According to DFT-r2SCAN, BaSrRu2O6 (Imm2) has an average bond length from Ba to its 5 closest atoms of 2.712 Å.